First-principles data

MgO [Fm-3m], Cu on Mg's site, in its lowest form at each charge | DD-r2SCAN (remark: the supercell may bias an open shell's anisotropy; not checked against measurements) | lowest principal value of the force dipole tensor at defect charge q = 0 (positive when it dilates the crystal) -2.6 eV | intermediate eigenvalue of the elastic dipole tensor in charge state 0 (positive for lattice expansion) 1.9 eV | maximum eigenvalue of the elastic dipole tensor Pij for q = 0 (positive = expansive) 1.9 eV
4H-SiC [P63mc], interstitial N next to interstitial O, in its lowest form at each charge | DD-r2SCAN (remark: not checked against measurements) | lowest principal value of the defect elastic dipole, q = -1, Fermi energy at the valence-band maximum (expansion positive) 16.4 eV | P2 (principal elastic dipole components ordered P1 ≤ P2 ≤ P3, positive = expansive), q = -1, EF = E_VBM 17.3 eV | maximum principal elastic dipole, charge -1, EF − E_VBM = 0 (positive for expansion) 41.0 eV
monoclinic O2Zr [P2_1/c], pair made of C replacing O and the O vacancy (CO–VO), global-minimum configuration found for each charge state | DD-r2SCAN (remark: not checked against measurements) | lowest principal value of the defect elastic dipole, q = -2, Fermi energy at the valence-band maximum (expansion positive) 3.4 eV | P2 (principal elastic dipole components ordered P1 ≤ P2 ≤ P3, positive = expansive), q = -2, EF = E_VBM 6.2 eV | maximum principal elastic dipole, charge -2, EF − E_VBM = 0 (positive for expansion) 16.3 eV
bixbyite In2O3, Zr replacing In (ZrIn), global-minimum configuration found for each charge state | DD-r2SCAN (remark: not checked against measurements) | lowest principal value of the defect elastic dipole, q = +1, Fermi energy at the valence-band maximum (expansion positive) -0.9 eV | P2 (principal elastic dipole components ordered P1 ≤ P2 ≤ P3, positive = expansive), q = +1, EF = E_VBM -0.1 eV | maximum principal elastic dipole, charge +1, EF − E_VBM = 0 (positive for expansion) 0.4 eV
ferroelectric orthorhombic HfO2, pair made of interstitial H and interstitial H (H_i–H_i), global-minimum configuration found for each charge state | hybrid DFT (HSE06) (remark: not checked against measurements) | lowest principal value of the defect elastic dipole, q = -2, Fermi energy at the valence-band maximum (expansion positive) -1.0 eV | P2 (principal elastic dipole components ordered P1 ≤ P2 ≤ P3, positive = expansive), q = -2, EF = E_VBM 10.4 eV | maximum principal elastic dipole, charge -2, EF − E_VBM = 0 (positive for expansion) 18.9 eV
diamond cubic Si [Fd-3m], pair made of a substitutional Ge dopant and a substitutional N dopant (GeSi–NSi), global-minimum configuration found for each charge state | DD-r2SCAN | lowest principal value of the defect elastic dipole, q = +1, Fermi energy at the valence-band maximum (expansion positive) -14.4 eV | P2 (principal elastic dipole components ordered P1 ≤ P2 ≤ P3, positive = expansive), q = +1, EF = E_VBM -14.4 eV | maximum principal elastic dipole, charge +1, EF − E_VBM = 0 (positive for expansion) -11.7 eV
α-quartz SiO2 [P3221], As on O's site, in its lowest form at each charge | DFT (r2SCAN) (remark: not checked against measurements) | lowest principal value of the defect elastic dipole, q = -1, Fermi energy at the valence-band maximum (expansion positive) 3.9 eV | P2 (principal elastic dipole components ordered P1 ≤ P2 ≤ P3, positive = expansive), q = -1, EF = E_VBM 7.0 eV | maximum principal elastic dipole, charge -1, EF − E_VBM = 0 (positive for expansion) 14.9 eV
wurtzite AlN [P6_3mc], pair made of O replacing N and Si replacing Al (ON–SiAl), global-minimum configuration found for each charge state | DFT (r2SCAN) (remark: not checked against measurements) | lowest principal value of the force dipole tensor at defect charge q = 0 (positive when it dilates the crystal) -1.3 eV | intermediate eigenvalue of the elastic dipole tensor in charge state 0 (positive for lattice expansion) -1.2 eV | maximum eigenvalue of the elastic dipole tensor Pij for q = 0 (positive = expansive) 12.5 eV
wurtzite GaN [P6_3mc], interstitial Co (Co_i), global-minimum configuration found for each charge state | hybrid DFT (HSE06) (remark: not checked against measurements) | lowest principal value of the defect elastic dipole, q = +1, Fermi energy at the valence-band maximum (expansion positive) 7.4 eV | P2 (principal elastic dipole components ordered P1 ≤ P2 ≤ P3, positive = expansive), q = +1, EF = E_VBM 14.5 eV | maximum principal elastic dipole, charge +1, EF − E_VBM = 0 (positive for expansion) 14.5 eV
zincblende GeSi, Rh replacing Si (RhSi), ordered alloy, ground-state structure in each charge state | hybrid DFT (HSE06) (remark: the same atoms are lower as another defect; not checked against measurements) | lowest principal value of the force dipole tensor at defect charge q = 0 (positive when it dilates the crystal) -4.1 eV | intermediate eigenvalue of the elastic dipole tensor in charge state 0 (positive for lattice expansion) -3.1 eV | maximum eigenvalue of the elastic dipole tensor Pij for q = 0 (positive = expansive) 4.9 eV
GaInO4Zn [P2/m], pair made of Hf replacing In and an O self-interstitial (Hf_In–O_i), cation-ordered structure, lowest-energy configuration for each charge state | DD-r2SCAN (remark: not checked against measurements) | lowest principal value of the defect elastic dipole, q = -1, Fermi energy at the valence-band maximum (expansion positive) -1.3 eV | P2 (principal elastic dipole components ordered P1 ≤ P2 ≤ P3, positive = expansive), q = -1, EF = E_VBM 5.0 eV | maximum principal elastic dipole, charge -1, EF − E_VBM = 0 (positive for expansion) 11.9 eV
HfO4Zr [Pc], pair made of Ga replacing Hf and the O vacancy (GaHf–VO), ordered alloy, ground-state structure in each charge state | DFT (r2SCAN) (remark: not checked against measurements) | lowest principal value of the defect elastic dipole, q = -1, Fermi energy at the valence-band maximum (expansion positive) -2.0 eV | P2 (principal elastic dipole components ordered P1 ≤ P2 ≤ P3, positive = expansive), q = -1, EF = E_VBM 0.8 eV | maximum principal elastic dipole, charge -1, EF − E_VBM = 0 (positive for expansion) 5.2 eV
rutile O2Sn [P4_2/mnm], As replacing Sn (AsSn), global-minimum configuration found for each charge state | DFT (r2SCAN) (remark: not checked against measurements) | lowest principal value of the defect elastic dipole, q = +1, Fermi energy at the valence-band maximum (expansion positive) -16.7 eV | P2 (principal elastic dipole components ordered P1 ≤ P2 ≤ P3, positive = expansive), q = +1, EF = E_VBM -15.6 eV | maximum principal elastic dipole, charge +1, EF − E_VBM = 0 (positive for expansion) -9.2 eV
zincblende AsGa [F-43m], pair made of As on the Ga site and the Ga vacancy (AsGa–VGa), global-minimum configuration found for each charge state | DFT (r2SCAN) | lowest principal value of the defect elastic dipole, q = -1, Fermi energy at the valence-band maximum (expansion positive) -7.2 eV | P2 (principal elastic dipole components ordered P1 ≤ P2 ≤ P3, positive = expansive), q = -1, EF = E_VBM -6.1 eV | maximum principal elastic dipole, charge -1, EF − E_VBM = 0 (positive for expansion) -5.2 eV
corundum (Al2O3), interstitial H (H_i), global-minimum configuration found for each charge state | DD-r2SCAN (remark: not checked against measurements) | lowest principal value of the defect elastic dipole, q = -1, Fermi energy at the valence-band maximum (expansion positive) -6.6 eV | P2 (principal elastic dipole components ordered P1 ≤ P2 ≤ P3, positive = expansive), q = -1, EF = E_VBM 17.3 eV | maximum principal elastic dipole, charge -1, EF − E_VBM = 0 (positive for expansion) 17.3 eV
alpha-Ti, substitutional Ta dopant (TaTi) | DFT (PBEsol) (remark: this method missed its lab check) | lowest eigenvalue of the elastic dipole tensor (positive for lattice expansion) 0.6 eV | second-largest principal component of the elastic dipole tensor (positive if the defect expands the lattice) 0.6 eV | largest principal value of the elastic dipole tensor (positive for lattice expansion) 1.9 eV